Au2Er2In (space group P4/mbm) by r²SCAN (remark: 4f moments left out) → magnetization M 0.00 μB/atom
EuGdN2 (space group P4/mmm) by r²SCAN → calculated E_g 0.00 eV
F7GeLiMn (space group P3) by r2SCAN+rVV10 → atomic volume 11.1 Å³/atom
CaCdF4 (space group R-3m) by AFQMC on cohesion (with the RPA's size correction) → E_coh (AFQMC) 4.38 eV per atom, proportion of the cohesion energy arising from correlation effects 25 %
As2Gd2Sc (space group P4/mbm) by GGA-PBE → magnetization M 0.00 μB/atom
As3CoMn3Pd2 (space group Amm2) by r²SCAN → maximum local magnetic moment 4.06 μ_B, μ_0M_s 0.94 T, modulus of the electron spin polarization P(E_F) 55 %, magnetic energy difference ΔE = E_other − E_FM (lowest-energy other order) 10.4 meV per magnetic atom
LiLuO2 (space group I41/amd), compare: structure by DFT-LDA → LDA equilibrium volume 11.28 Å³/atom, LDA-calculated formation enthalpy ΔH_f at 0 K -3.238 eV per atom
gold(I) chloride (space group Cmme) by r2SCAN+D4 → ΔE_f -0.31 eV per atom [measured: AuCl (I41/amd): formation enthalpy -34.7 kJ/mol, or -0.18 eV/atom (298.15 K)]
LiLa2MnO6 (space group P21/c) by r2SCAN+U → ΔE_f -2.84 eV per atom
Li3ScBi2 (space group P-3m1) by r²SCAN → atomic volume 21.1 Å³/atom
Br4Cs3Rb (space group Pm-3m) by HSEsol → calculated E_g 5.38 eV
FeN2Nb (space group P63/mmc) by r²SCAN → density 7.20 g/cm^3, formation energy with respect to competing phases 109 meV/atom, cohesive energy E_c 5.82 eV per atom, density of states at the Fermi energy 0.23 per eV per atom